With HSE06 hybrid DFT, we obtain for the In₄Ni₂Mg(10-11) surface [R-3m] (3.7 Å thick film) (remark: doubtful) a density of states within about 0.2 eV of the Fermi level of 0.456 states/eV per atom. Calculations on potassium-site cesium (site 2 of 2) in Cu₂K₂GeS₄ [P2/c] (1 of 8 replaced) with MACE-MPA-0 (machine-learned potential) yield a substitution energy of 0.1 eV. Calculations on a (110) film of TiRu (about 9 Å thick, with Fe for the outermost Ti) with DFT (PBEsol) yield a density of states within about 0.2 eV of the Fermi level of 0.784 states/eV per atom, a spin polarisation near the Fermi level of -27.81 % and a largest spin moment on one atom of 3.024 μB. With HSE06 hybrid DFT, we obtain for the orthorhombic CsO₄I(001) surface [Pnma] (14.4 Å thick film) an electron affinity of 3.7 eV. Calculations on GaAl₃In₄Zr₈ [I4/mmm] with r²SCAN-L yield a density of states within about 0.4 eV of the Fermi level of 0.622 states/eV per atom. Calculations on germanium-site arsenic in Cr₃Ge [Pm-3n] (1 of 8 replaced) with DFT-LDA yield a density of states within about 0.4 eV of the Fermi level of 0.748 states/eV per atom. With r2SCAN meta-GGA, we obtain for the Ag₃Sc₂Mg₂(0001) surface [R-3m] (21.3 Å thick film) a computed band gap of 0.0 eV. Calculations on the CuCsF₃(100) surface [P4/mbm] (9.7 Å thick film) with HSE06 hybrid DFT yield a computed band gap of 3.6 eV. Calculations on ordered Mg₀.₅Cd₀.₅B₂ [Pmmm] with DFT (PBEsol) yield a volume of 10 Å³ per atom. Calculations on IrRhSrGe₂ [F222] with DFT (PBEsol) yield a volume of 19 Å³ per atom. With DFT (PBEsol), we obtain for Pd substituting for Ir in Ca2IrNiO6 [C2/m] (1 in 4) a density of states within about 0.4 eV of the Fermi level of 0.514 states/eV per atom, a spin polarisation near the Fermi level of -15.27 %, a net spin moment of the cell of 2.95 μB and a largest spin moment on one atom of 0.757 μB. Calculations on the ZnNaKO₂(001) surface [C2/c] (6.7 Å thick film) with HSE12 yield an ionization potential of 4.9 eV. Calculations on the B₂NP(100) surface [Pmn2₁] (4.3 Å thick film) with r2SCAN meta-GGA yield a computed band gap of 1.1 eV. With MACE-MPA-0 (machine-learned potential), we obtain for Hf4TiC5 [I4/m] an elastic constant C44 of 188.2 GPa, a Poisson's ratio (Hill average) of 0.207, a longitudinal speed of sound in a polycrystal of 6.890 km/s, a transverse speed of sound in a polycrystal of 4.190 km/s and an elastic Debye temperature of 598.7 K. With PET-MAD-S 1.6 (machine-learned potential), we obtain for In substituting for Cd (site 1 of 3) in Cd3Hg5Se8 [Pm] (1 in 6) a substitution energy of -0.1 eV. With SevenNet-0 (machine-learned potential), we obtain for a neutral vacancy on the sulfur sublattice (site 4 of 4) in Zn₇CdS₆Te₂ [Cm] (supercell size: 32 atoms, reference: pure elements) a defect formation energy of 3.4 eV. With DFT (PBEsol), we obtain for the PtRhMnMg(110) surface [F-43m] (6.5 Å thick film) a surface energy of 1.8 J/m². Calculations on SnPb₄SSe₄ [I4/m] with r2SCAN meta-GGA yield a mean electron mass of 0.14 electron masses. With r²SCANh, we obtain for Bi₅As₃Se₁₂ [Pm] (remark: doubtful: it includes the strain energy of another functional's geometry) an energy of mixing from Bi2Se3 and As2Se3 in the Pnma structure of 26.68 meV/atom. Calculations on tin-site aluminum in SnS₂ (stannic sulfide) [I-42d] (1 of 10 replaced) with DFT (PBEsol) yield a substitution energy of -0.5 eV. Calculations on MoTiN₂ [P-3m1] with DFT-LDA yield a computed band gap of 0.0 eV. With r²SCAN+SOC, we obtain for indium-site tin in In₃Hf₁₀Sb₃ [P-62m] (1 of 6 replaced) a density of states within about 0.4 eV of the Fermi level of 0.597 states/eV per atom. Calculations on germanium-site lead in La₄GeAs₂ [I-42d] (1 of 4 replaced) with r2SCAN meta-GGA yield a substitution energy of 0.5 eV. With r2SCAN meta-GGA, we obtain for fluorine-site oxygen (site 3 of 3) in CrSrF₅ [C2/c] (1 of 20 replaced) a net spin moment of the cell of 11 μB and a largest spin moment on one atom of 2.518 μB.